Calculated properties

With r2SCAN meta-GGA, we obtain for Sc3InGa2N6 (Cm) a volume of 10.9 Å³/atom.
Calculations on BiSbSe3 (R3m, #160) with PET-OMAD-S+D3(BJ) (machine-learned potential) yield an elastic constant C44 of 43.57 GPa and a Poisson's ratio (Hill average) of 0.284.
Calculations on the (100) surface of Mo2Re (Fmmm) (4.7 Å film) with DFT-LDA (remark: doubtful: it includes the strain energy of another functional's geometry) yield a surface energy of 3.86 J/m2.
With DFT-LDA, we obtain for a 2D slab of MnBi2Se2Te2 (R-3m, #166) (1L) a largest spin moment on one atom of 4.173 μB.
Calculations on the (001) Co4Cu surface (Immm, #71) (film thickness 12.2 Å) with PET-OMat-S (machine-learned potential) yield a surface energy of 2.53 J/m2.
With DFT (PBE), we obtain for AgCu5I6 (Pm, #6) an energy of formation of -0.26 eV/atom.
Calculations on the (001) NaCl surface (film thickness 8.4 Å) with r2SCAN meta-GGA yield an ionization energy of 7.04 eV. As measured, NaCl (Fm-3m) has an ionisation energy of 8.54 eV (photoelectric threshold).
Calculations on the (100) SnSi2Ge3 surface (I-4m2, #119) (6.1 Å layer with hydrogen surface passivation) with HSEsol yield an ionization energy of 4.95 eV.
With DFT (PBEsol), we obtain for the (001) Cu3Al2 surface (C2/m, #12) (film thickness 12.7 Å) a density of states within about 0.2 eV of the Fermi level of 0.300 states/eV per atom.
With DFT (PBEsol), we obtain for a Nb substitutional on Mo (NbMo) in WC-type MoC (sublattice concentration 1/18) a density of states within about 0.4 eV of the Fermi level of 0.252 states/eV per atom.
Calculations on ζ-Fe2N with DFT (PBEsol) yield a net moment of 1.01 μB/atom. When it is measured, the saturation moment per atom is 0.033 μB (ζ, 0 K).
Calculations on Se substituting for Br in LiCrPBr (P3m1) (1 in 9) with DFT (PBE) (remark: doubtful: it includes the strain energy of another functional's geometry) yield a substitution energy of 0.58 eV.
Calculations on Ni2GeSi (Pmn21) with SevenNet-0 (machine-learned potential) yield a lowest optical phonon at the zone centre (negative if imaginary) of 91.71 cm⁻¹.
With PET-OMAD-S (machine-learned potential), we obtain for TaWMo2 (Fm-3m, #225) a shear modulus (Hill average) of 93.85 GPa, a Young's modulus (Hill average) of 250.5 GPa, an elastic constant C11 of 412.8 GPa, an elastic constant C12 of 172.6 GPa and an elastic constant C44 of 79.52 GPa.
Calculations on CoNiGeSi (P2_1, #4) with DFT (PBE) yield a shortest distance between two atoms of 2.360 Å.
Calculations on a Sb substitutional on S (SbS) in ZrSSe (P6_3mc, #186) (sublattice concentration 1/8) with PBE+D3(BJ) (remark: doubtful: this method may have relaxed the cell to another structure than the given one) yield a density of states within about 0.4 eV of the Fermi level of 0.443 states/eV per atom.